DFT results

| Crystal | Space group | Case | Theory | Remark | Formation enthalpy [eV] |
|---|---|---|---|---|---|
| Ga₃P₂As | Pmn2₁ | neutral vacancy on the Ga sublattice (next to 1 As and 3 P), 24-atom cell, from the pure elements | LDA | doubtful: it includes the strain energy of another functional's geometry | 4.10 |